Computed values

AuAlO2 in P4/mmm by DFT (r2SCAN) (remark: doubtful) → electronic density of states near the Fermi level (within about 0.2 eV) 0.237 states/eV per atom
cubic scandium(III) nitride in #216, in the GaN lattice by DFT (r2SCAN) (remark: doubtful) → hole effective mass (harmonic mean over directions) 1.349 m₀
rhombohedral ordered AlTe0.5Se0.5 in #160 by revPBE+D3(BJ) → conduction-band effective mass 0.37 m₀
monoclinic ordered PtNiGe0.75Sn1.25 in #6 by DFT (PBEsol) → first-shell ⟨d⟩ at the Sn site 2.778 Å
hexagonal lithium zinc antimonide in #186, uniaxial ε_[010] = +2.4%, ε_⊥ = 0 by AM05+U → hole effective mass (harmonic mean over directions) 0.164 m₀
SnSi2Ge3 in I-4m2, +2.4% shear strain between [100] and [001] by hybrid DFT (HSE06) → calculated direct band gap 0.742 eV
BaAl2B2O7 in R32 by r2SCAN+rVV10 → mean atomic volume 14.8 Å3/atom
rhombohedral AuInSb2 in #160, in the InGaSb2 lattice by DFT (LDA) → electronic density of states near the Fermi level (within about 0.2 eV) 0.664 states/eV per atom, average electron speed at the Fermi level 5.701 10⁵ m/s